Simulation summary

| Compound | Space group | Case | Functional | Electronic DOS in a window of about ±0.2 eV centered on the Fermi energy [states/eV per atom] |
|---|---|---|---|---|
| PtPd₄Cu₄ (1 1 0) | I4/mmm, #139 | film thickness 11.4 Å | optPBE-vdW | 0.835 |